Simulation summary

Crystal	Space group	System	Method	Remark	Result
molybdenum(VI) oxide (MoO<sub>3</sub>)	Pna2<sub>1</sub>, #33	[001], [010] shear strain component = +1.5%	RPBE	doubtful	hole mass (harmonic mean over directions) 3.530 m_e
ordered In<sub>0.75</sub>Ga<sub>0.125</sub>Al<sub>0.125</sub>N	Pm, #6	under an applied pressure of 12 GPa	PET-MAD-S 1.6 (machine-learned potential)	-	volume 13.4 Å³ per atom
lead tetrafluoride (PbF<sub>4</sub>)	I4/mmm, #139	under an applied pressure of 2 GPa	HSEsol	-	computed band gap 3.74 eV
Hg<sub>3</sub>Sb<sub>2</sub>P<sub>4</sub>	P-43m, #215	-	r²SCAN	-	volume 26.7 Å³ per atom